According to rVV10, C26H10N4Se4 (space group P-1, No. 2) has a ΔEf of 0.15 eV atom⁻¹.
According to DFT-PBEsol, As2Sb2Se3Te3 (space group Pm, No. 6) has a ΔEf of 0.02 eV atom⁻¹.
At the DFT-HSE06 level, Mg5Y (space group Cmmm, No. 65) (remark: doubtful: it includes the strain energy of another functional's geometry) shows a ΔEf of -0.06 eV atom⁻¹.
At the PET-OMat-S (machine-learned potential) level, Fe2CoMn3Ni2 (space group R3m) shows a ΔEf of 0.04 eV atom⁻¹.
According to SCAN, InAl5As4Bi2 (space group P3m1, No. 156) (remark: doubtful: it includes the strain energy of another functional's geometry) has a ΔEf of -0.28 eV atom⁻¹.
According to rMS-RPBEl, Zr2Pt2Se7Te (space group P3m1, No. 156) (remark: doubtful: it includes the strain energy of another functional's geometry) has a ΔEf of -0.81 eV atom⁻¹.
According to OFR2, Cd3ZnTe4 (space group R3m) (remark: doubtful: it includes the strain energy of another functional's geometry) has a ΔEf of -0.46 eV atom⁻¹.
At the DFT-r2SCAN level, Cu2ZrTe3 (space group Imm2) shows a ΔEf of -0.39 eV atom⁻¹.
According to DFT-HSE06, SrPtGe2 (space group R-3m, No. 166) (remark: doubtful: it includes the strain energy of another functional's geometry) has a ΔEf of -0.76 eV atom⁻¹.
According to PET-OMat-S (machine-learned potential), Zr6AgZn (space group Pm-3, No. 200) has a ΔEf of -0.08 eV atom⁻¹.
At the N12 level, In4BNP4 (space group R3m, No. 160) shows a ΔEf of 0.15 eV atom⁻¹.
At the optB86b-vdW level, C18H10Cl2Sb2O4 (space group P21/c) (remark: doubtful: it includes the strain energy of another functional's geometry) shows a ΔEf of -0.11 eV atom⁻¹.
At the DFT-PBEsol level, K2NiF4 (space group I4/mmm) (remark: not the ground state) shows a ΔEf of -2.34 eV atom⁻¹.
At the DFT-PBEsol level, RbKGe2H6 (space group Pm, No. 6) shows a ΔEf of -0.15 eV atom⁻¹.
At the DFT (LDA) level, PbCa3S4 (space group Cmmm) (remark: doubtful: it includes the strain energy of another functional's geometry) shows a ΔEf of -1.88 eV atom⁻¹.
According to DFT-HSE06, V6MnCo (space group Amm2, No. 38) (remark: doubtful: it includes the strain energy of another functional's geometry) has a ΔEf of 0.14 eV atom⁻¹.
At the MACE-MPA-0 (machine-learned potential) level, K2AgAuSe2 (space group P-6m2) shows a ΔEf of -0.69 eV atom⁻¹.
At the DFT-r2SCAN level, LiB3S5 (space group P1, No. 1) shows a ΔEf of -0.67 eV atom⁻¹.
According to DFT-PBEsol, RuCo6Ag3 (space group P3m1) has a ΔEf of 0.25 eV atom⁻¹.
According to MS-B86bl, RhCu (space group Pm-3m, No. 221) has a ΔEf of 0.16 eV atom⁻¹.
At the DFT-r2SCAN level, Zr5Al2C2N (space group R-3m, No. 166) shows a ΔEf of -1.03 eV atom⁻¹.
At the r2SCAN+D3(BJ) level, GeSeTe (space group Immm) shows a ΔEf of -0.11 eV atom⁻¹.
At the AM05 level, MgSc2N (space group P63/mmc, No. 194) (remark: doubtful: it includes the strain energy of another functional's geometry) shows a ΔEf of -0.99 eV atom⁻¹.
According to DFT-PBEsol, BaAl2HfO6 (space group I-42m, No. 121) has a ΔEf of -3.00 eV atom⁻¹.